DFT results

## B4 ZnO, C_O center, charge 0, spin 1, about C1 symmetry, nucleus: Zn with 3 O at 1.96 to 2.01 Å and 1 C at 2.01 Å, 2.01 Å from the atom with the most spin
DD-PBE0 on HSE06 geometries results
C_Q(⁶⁷Zn): 5.95 MHz
site spin magnetisation (Voronoi-cell integration): 0.090 electrons

## InGaZnO4 (space group P2/m, no. 10), P_O center, Ga and Zn ordered in rows, charge +2, spin 1/2, on the O site with 2 Ga and 2 Zn at a mean 2.03 Å, about C1 symmetry, nucleus: Zn with 3 O at 1.83 to 1.99 Å and 1 P at 2.30 Å, 2.3 Å from the atom with the most spin
PBEsol on HSE06 geometries results
remark: this charge is never the stable one
C_Q(⁶⁷Zn): -42.3 MHz
site spin magnetisation (Voronoi-cell integration): 0.114 electrons